Simulation summary

crystal  case  method  remark  ε(+2/0) − E_VBM, a-In₂O₃ [eV]
O vacancy decorated with NH near the interface of amorphous HfO₂ on amorphous In₂O₃  0.6 Å into the amorphous In2O3 from interface 1  TASK  one site in one model; the glass itself may hold the carrier; includes a wider rearrangement of the stack; the same calculation in HSE06 missed its lab check  0.65